DFT results

Compound & Space group & Case & Functional & Remark & Surface energy [J/m2] \\
\hline
Ag$_3$PTe$_4$ & Pmn2$_1$, No. 31 & (110) surface plane, 11.3 Å film & HSE06 & - & 0.07 \\
Al$_3$In$_2$N$_5$ & C2, No. 5 & (100) surface plane, 10.9 Å film & r2SCAN & - & 2.81 \\
InCd$_2$CuS$_4$ & I$\bar{4}$2m, No. 121 & (100) surface plane, 14.1 Å film & vdW-DF2 & doubtful: it includes the strain energy of another functional's geometry & 0.76 \\
Zr2CrZn & P4/mmm & (110) surface, 9.2 Å film & r2SCAN+rVV10 & doubtful: the reference from which the result counts may be unsound & 1.58 \\
AgPd$_6$Fe$_2$ & C2/m, No. 12 & (100) surface plane, 8.1 Å film & r2SCAN & - & 1.75 \\
Ni$_4$Pt$_5$Fe$_4$ & I4/m, No. 87 & (101) surface plane, 3.4 Å film & PET-OMat-S (machine-learned potential) & - & 2.08 \\
SnRu$_5$Sc$_6$ & Immm, No. 71 & (001) surface plane, 20.3 Å film & PBEsol & - & 2.23 \\
Zn$_3$Ag$_2$Au$_6$ & C2/m, No. 12 & (100) surface plane, 4.6 Å film & PET-OMat-S (machine-learned potential) & - & 0.85 \\
Mn4UP2 (100) surface & P4_2/mnm, tetragonal & thickness t = 10.4 Å & HSE06 & doubtful: it includes the strain energy of another functional's geometry & 2.59 \\
PtIrYSi$_2$ & P4/nmm, No. 129 & (100) surface plane, 8.2 Å film & r2SCAN+D3(BJ)-ATM & doubtful: it includes the strain energy of another functional's geometry & 2.07 \\
ZnPt$_5$Rh$_4$ & P4/mmm, No. 123 & (110) surface plane, 3.9 Å film & r2SCAN+SOC & doubtful: it includes the strain energy of another functional's geometry & 2.21 \\
PtSrGe & P2$_1$3, No. 198 & (001) surface plane, 13.2 Å film & PET-MAD-S 1.6 (machine-learned potential) & - & 1.03 \\